Calculated properties

[PBEsol] rhombohedral TiNb₃CN₃ (R3m), (11-20) facet, film 6.2 angstroms in thickness: specific surface energy = 2.78 J/m^2
[HSE06] tetragonal Sc₃PdAg₂ (P4/mmm), (101) facet, film 9.5 angstroms in thickness (remark: doubtful: it includes the strain energy of another functional's geometry): specific surface energy = 1.39 J/m^2